Simulation summary

## RbMgAgTe₂ [I4̄m2]
DD-r²SCANH results
theoretical E_g^dir: 3.018 eV

## RbIF₆ [R3̄]
HLE16 results
theoretical E_g^dir: 4.428 eV

## GaAl4N5 [I-4]
DD-PBE0 results
theoretical E_g^dir: 5.482 eV

## Cs₂K₂ZnAs₂ [R3̄m], constrained to the Cs₂K₂ZnSb₂ lattice
DD-r²SCANH results
theoretical E_g^dir: 1.719 eV